Simulation summary

We ran ωB97X-D3(BJ) on gaseous CrBr2 (name: chromium dibromide) and found that its Cr–Br distance (center to ligand) is 2.319 Å and its angle between two Cr–Br bonds is 146 °.